Ti$_{2}$Fe$_{7}$ [Fmmm] | r2SCAN (remark: doubtful) | net magnetization: 1.52 μ_B/atom
Pt$_{2}$Ni$_{2}$CoRu$_{3}$ [I4mm] | r2SCAN | net magnetization: 0.37 μ_B/atom
MgScTi$_{4}$Co$_{6}$ [I4/mmm], at 5 GPa | PBEsol | net magnetization: 0.13 μ_B/atom
Fe$_{2}$CoPd$_{9}$ [P4/mmm] | r2SCAN | net magnetization: 1.00 μ_B/atom